tetragonal MoPt5Cu4 (P4/mmm) was studied in r2SCAN, where its a equals 2.762 Å and its c-axis lattice parameter equals 18.08 Å. Within MACE-MPA-0 (machine-learned potential), tetragonal Mn3Si4 (I4/mmm) is found to have a G_VRH of 56.17 GPa, a Young's modulus E in the Hill approximation of 150.4 GPa, a single-crystal elastic constant C11 of 234.4 GPa, a single-crystal elastic constant C12 of 123.2 GPa, a single-crystal elastic constant C13 of 95.09 GPa and a single-crystal elastic constant C33 of 309.4 GPa.